## (2×2)-O/Ru(0001) (0.25 ML, hcp hollow), surface Ru atom (bonded to 9 Ru, and to Br of the adsorbate; 1.2 Å below the adsorbate-free surface's top heavy atom; one of 2 alike) beside reacted TiBr4 (split into Br3Ti (on O and Ru) and Br (on Ru)), adsorbed at a surface density of 0.99 × 10¹⁴ per cm²
r2SCAN+rVV10 results
remark: other products may be lower
smallest bonded Ru–Ru distance: 2.56 angstrom
upper end of the Ru–Ru bond-length range: 2.73 angstrom
r(Ru_surf–Br_ads): 2.60 angstrom